First-principles data

Q: What does HSE06 give for the (010) surface plane of Cu4Al (space group P21/m, no. 11) (8.3 Å slab)?
A: The density of states within about 0.2 eV of the Fermi energy is 0.270 states/eV per atom.

Task: estimate the PBEsol result for Ti10PdSb5 (space group C2, no. 5).
Answer: density of states within about 0.4 eV of the Fermi energy 0.975 states/eV per atom

Task: estimate the PBEsol result for a gallium-for-platinum substitution (Ga(Pt)) in A15 V3Pt (1/8 substitution).
Answer: density of states within about 0.4 eV of the Fermi energy 1.141 states/eV per atom

Task: estimate the r²SCAN result for Na substituting for Sc in rock salt ScSe (substitution level 1/16).
Answer: density of states within about 0.4 eV of the Fermi energy 0.572 states/eV per atom

Q: What does HSE06 give for a neutral Te-on-Se antisite (next to 5 Pb and 1 Sn) in Pb3SnSe3Te (space group Amm2) (32-atom cell, from the pure elements) (remark: doubtful: it includes the strain energy of another functional's geometry)?
A: The formation enthalpy is 0.21 eV.

Task: estimate the HISS result for the (100) surface of CaSc2Pd2 (space group P4/mbm) (3.9 Å film).
Answer: vacuum work function 3.32 eV

Q: What does LDA give for a neutral native nitrogen interstitial (N(i)) in Sc3In2Al3N8 (space group P2/m, no. 10) (32-atom supercell, referenced to the pure elements) (remark: doubtful: it includes the strain energy of another functional's geometry)?
A: The formation enthalpy is 2.55 eV.

Task: estimate the BEEF-vdW result for the (110) surface plane of Co5InAl4 (space group P4/mmm, no. 123) (8.0 Å slab) (remark: doubtful: it includes the strain energy of another functional's geometry).
Answer: surface energy 1.96 J/m²

Q: What does HISS give for Pt9In2Bi (space group P4/mmm, no. 123)?
A: The density of states within about 0.4 eV of the Fermi energy is 0.355 states/eV per atom.

Q: What does HSE06 give for SnGeSe4 (space group P-42c, no. 112)?
A: The a-axis lattice constant is 6.029 Å and the length of lattice vector c is 9.856 Å.

Task: estimate the SevenNet-0 (machine-learned potential) result for TaNi5 (space group P2/m).
Answer: V/N 11.7 A^3/atom

Q: What does WC give for neutral interstitial copper (Cu(i)) in magnesium indium selenide (space group P-42m, no. 111) (periodic cell with 28 atoms)?
A: The calculated largest gap near E_F is 0.602 eV and the calculated gap between the highest occupied and lowest unoccupied levels is 0.000 eV.

Task: estimate the GFN1-xTB (tight binding) result for titanium(II) sulfide (space group P-6m2, no. 187).
Answer: density of states within about 0.4 eV of the Fermi energy 2.472 states/eV per atom

Q: What does r²SCAN give for a (100) surface slab of Sc2Al3Ge2 (approximately 10 Å thick, indexed in the ordered unit cell, with Ga on the outermost Al sites)?
A: The density of states within about 0.2 eV of the Fermi energy is 0.498 states/eV per atom.

Task: estimate the PBEsol result for Li2SrSe2 (space group P-3m1, no. 164).
Answer: C13 23.76 GPa, C33 77.72 GPa, C44 29.80 GPa, Poisson's ratio (Voigt–Reuss–Hill average) 0.219, longitudinal sound speed in the polycrystalline material 4.447 km s⁻¹ and S-wave velocity of the polycrystalline material 2.667 km s⁻¹

Q: What does PBEsol give for the (11-20) surface of Ru2Co3Ni (space group P3m1) (3.9 Å film)?
A: The surface energy is 3.01 J/m².